Simulation summary

compound, case, method, "migration barrier for O by vacancies in a neutral cell along the easiest path, by a learned potential [eV]"
ilmenite MgSnO3, "ion: O, by: vacancy, charge: 0, directions: 1", a learned potential (on structures that it relaxed and DFT didn't), 2.98